{"formula": "gaseous P(NMe2)", "case": "name: (dimethylamido)phosphorus", "xc": "binary-encounter-Bethe (BEB) theory on G0W0 levels//ωB97X-D3(BJ)", "remark": "not checked against measurements", "total electron ionization cross section at 8 eV [Å²]": 0.263, "total electron ionization cross section at 10 eV [Å²]": 1.02, "total electron ionization cross section at 12 eV [Å²]": 1.81, "total electron ionization cross section at 15 eV [Å²]": 3.16, "total electron ionization cross section at 20 eV [Å²]": 5.86, "total electron ionization cross section at 30 eV [Å²]": 9.59}